Simulation summary

According to hybrid DFT (HSE06), the (100) surface plane of Ga<sub>2</sub>GeO<sub>4</sub> in Ama2, No. 40 (GeO-terminated, with O beneath, from the bulk band edges) has an electron affinity of 2.7 eV.

According to DFT (r2SCAN), an interstitial hydrogen atom complexed with oxygen-site nitrogen in IGZO in P2/m, No. 10 (ordered alloy structure) has a metastable transition level above valence band (+4/+3) of -0.51 eV.